DFT results

Within r2SCAN ΔSCF on HSE06 geometries, a Si atom (bonded to 4 Si at 2.34 to 2.35 Å; 2.6 Å from the defect's centre; 8.7 Å into the Si from the interface) at interstitial H (charge -1; 8.4 Å into the Si from the interface) in a stack of SiO<sub>2</sub>/Si(110) (remark: atoms' shifts narrowly missed their lab check; one small model of the interface; the frozen core made Si's shifts 12% too large in test molecules) is found to have a core-level Si 2p binding-energy shift (relative to the mean line inside the Si without the defect) of -0.53 eV.
A Si atom (bonded to 3 C at 1.86 to 1.97 Å; 1.9 Å from the defect's centre; 6.4 Å into the 4H-SiC from the interface at the C face (000-1) of 4H-SiC) at a C vacancy (charge 0; 6.4 Å into the 4H-SiC from the interface at the Si face (0001) of 4H-SiC) in a stack of SiO<sub>2</sub> on 4H-SiC(0001) and (000-1) was studied in r2SCAN ΔSCF on HSE06 geometries (remark: atoms' shifts narrowly missed their lab check; one small model of the interface; the frozen core made Si's shifts 12% too large in test molecules), where its core-level Si 2p binding-energy shift (relative to the same atom without the defect) equals -0.50 eV.